Calculated properties

According to DFT-PBE, BaSrNb2O6 (P4/mmm) (remark: doubtful: it includes the strain energy of another functional's geometry) has an E_f of -2.8 eV atom⁻¹.
At the DFT (LDA) level, a nanosheet of WMo3O12 (Amm2, No. 38) (thickness 1 layer) shows an E_f of -2.2 eV atom⁻¹.
At the PET-MAD-S 1.6+D3(BJ) (machine-learned potential) level, MoSSe (P-3m1) shows an E_f of -0.9 eV atom⁻¹.
According to MACE-MPA-0+D3(BJ) (machine-learned potential), As2SSeBr2 (P21/m) (remark: doubtful: it relaxed to a cell whose proportions differ from the given one's by over 8%) has an E_f of -0.4 eV atom⁻¹.